First-principles data

RbTcH2Cl8 [#2] / HSE06 hybrid DFT / calculated band gap: 0.74 eV
NiInZrS3 [#2] / HSE06 hybrid DFT / sizes of the largest moments within atomic spheres (Ni): 0.91 μB
MgCuP [#216] / r2SCAN meta-GGA / distance to the next valence band: 0.00 eV
ZnInGaTe2S2 [#5] / r2SCAN+rVV10 / field gradient Vzz (Te): -28.5 ×10²¹ V/m² / field gradient's asymmetry (Te): 0.49 / field gradient Vzz (S): -10.2 ×10²¹ V/m² / field gradient's asymmetry (S): 0.31 / quadrupole coupling size (S): 17.1 MHz / highest NQR line (S): 8.70 MHz